Calculated properties

orthorhombic Ca₄Ga₆O₁₂(O₂) (No. 36)
functional: DFT-HSE06
formation energy: -2.27 eV per atom

ZrTiSn2O6 (R3)
functional: DFT-HSE06
formation energy: -2.48 eV per atom

monoclinic BaCaU₂Pt₄ (No. 13)
functional: DFT-r2SCAN
formation energy: -0.87 eV per atom

Ca2Hf3O8 (C2/m)
functional: DFT-HSE06
formation energy: -3.46 eV per atom

ZrNbO4 (C2/m)
functional: DFT-r2SCAN
formation energy: -3.16 eV per atom

monoclinic Se₅S (No. 5)
functional: r2SCAN+rVV10
formation energy: 0.01 eV per atom

Be3Al2Si3As8 (P-4)
functional: DFT-HSE06
formation energy: -0.33 eV per atom

tetragonal K₂Hf₄Sb₄ON (No. 123)
functional: DFT-r2SCAN
formation energy: -1.20 eV per atom

Mn2ZrF8·6H2O (C2/c)
functional: r2SCAN+U+rVV10
formation energy: -2.00 eV per atom

rhombohedral NaLa₁₂Sn₂VO₂₄ (No. 146)
functional: DFT-r2SCAN
formation energy: -3.23 eV per atom

tetragonal Ba₄SiTe₂ (No. 122)
functional: r2SCAN+rVV10
formation energy: -1.39 eV per atom

cubic Li₉Zn₇N₈ (No. 216)
functional: DFT-r2SCAN
formation energy: -0.38 eV per atom